Simulation summary

| Crystal | Method | Remark | Thermodynamic threshold (T = 0 K) [eV] |
|---|---|---|---|
| Ta(NH$_2$)$_2$⁻ formation by electron attachment to gas-phase TaO(NH$_2$)$_2$ with loss of a neutral oxygen atom | PBE0-D3(BJ)//ωB97X-D3(BJ) | not checked against measurements | 7.93 |